1. monoclinic Sr2SbSnAs (space group P21/m): rMS-RPBEl directionally averaged hole effective mass (harmonic mean) 1.474 m0
2. monoclinic SrCaBi4O8 (space group Cm), +2.4% biaxial strain in the (100) plane: PET-OMAD-S+D3(BJ) (machine-learned potential) (remark: without LO-TO splitting) highest phonon wavenumber at q = 0 (without LO–TO splitting) 656 cm⁻¹